HfZrCu₂Ge₄ (P4mm) was studied in DFT (r2SCAN), where its ε_2 at 3 eV excluding the intraband (Drude) term equals 17 and its ε_2 at 5 eV excluding the intraband (Drude) term equals 12. Within DFT (r2SCAN), Ca₃PdZn₃ (C2/m) is found to have an ε_2 at 3 eV excluding the intraband (Drude) term of 4.4 and an ε_2 at 5 eV excluding the intraband (Drude) term of 3.5. Mg₃PdSn (Pmma) was studied in DFT (r2SCAN), where its ε_2 at 0.5 eV excluding the intraband (Drude) term equals 56, its ε_2 at 0.75 eV excluding the intraband (Drude) term equals 43, its ε_2 at 1 eV excluding the intraband (Drude) term equals 31, its ε_2 at 1.25 eV excluding the intraband (Drude) term equals 33, its ε_2 at 1.5 eV excluding the intraband (Drude) term equals 27 and its ε_2 at 2 eV excluding the intraband (Drude) term equals 26. Within DFT (r2SCAN), Mg₂Au₂Al₃ (C2/m) is found to have an ε_2 at 0.5 eV excluding the intraband (Drude) term of 46, an ε_2 at 0.75 eV excluding the intraband (Drude) term of 34, an ε_2 at 1 eV excluding the intraband (Drude) term of 42, an ε_2 at 1.25 eV excluding the intraband (Drude) term of 39, an ε_2 at 1.5 eV excluding the intraband (Drude) term of 28 and an ε_2 at 2 eV excluding the intraband (Drude) term of 23. Within DFT (r2SCAN), PtVS₂ (R3̄m) is found to have an ε_2 at 3 eV excluding the intraband (Drude) term of 11 and an ε_2 at 5 eV excluding the intraband (Drude) term of 9.4. Within DFT (r2SCAN), Ca₅Ga₂ (Ibam) is found to have an ε_2 at 3 eV excluding the intraband (Drude) term of 6.6 and an ε_2 at 5 eV excluding the intraband (Drude) term of 3.2. Pd2Pt8Ge (C2/m) was studied in DFT (r2SCAN), where its ε_2 at 0.5 eV excluding the intraband (Drude) term equals 171, its ε_2 at 0.75 eV excluding the intraband (Drude) term equals 99, its ε_2 at 1 eV excluding the intraband (Drude) term equals 76, its ε_2 at 1.25 eV excluding the intraband (Drude) term equals 55, its ε_2 at 1.5 eV excluding the intraband (Drude) term equals 39 and its ε_2 at 2 eV excluding the intraband (Drude) term equals 26. Within DFT (r2SCAN), Y₂VCoSi₂C (Cm) is found to have an ε_2 at 3 eV excluding the intraband (Drude) term of 14 and an ε_2 at 5 eV excluding the intraband (Drude) term of 8.1. MgTi₂Pd₉ (P4/mmm) was studied in DFT (r2SCAN), where its ε_2 at 3 eV excluding the intraband (Drude) term equals 23 and its ε_2 at 5 eV excluding the intraband (Drude) term equals 5.9. VRuRh (P63/mmc) was studied in DFT (r2SCAN), where its ε_2 at 3 eV excluding the intraband (Drude) term equals 33 and its ε_2 at 5 eV excluding the intraband (Drude) term equals 8.6. Sr2Zn3Ge (Pmm2) was studied in DFT (r2SCAN), where its ε_2 at 3 eV excluding the intraband (Drude) term equals 6.9 and its ε_2 at 5 eV excluding the intraband (Drude) term equals 4.7. SrNiRhSn₂ (P4/nmm) was studied in DFT (r2SCAN), where its ε_2 at 0.5 eV excluding the intraband (Drude) term equals 53, its ε_2 at 0.75 eV excluding the intraband (Drude) term equals 50, its ε_2 at 1 eV excluding the intraband (Drude) term equals 37, its ε_2 at 1.25 eV excluding the intraband (Drude) term equals 30, its ε_2 at 1.5 eV excluding the intraband (Drude) term equals 24 and its ε_2 at 2 eV excluding the intraband (Drude) term equals 12.